## MnNiZn₆ [I4/mmm, no. 139], at 12 GPa
PBEsol results
density of states within about 0.4 eV of the Fermi level: 0.374 states/eV per atom
largest spin moment on one atom: 2.161 μB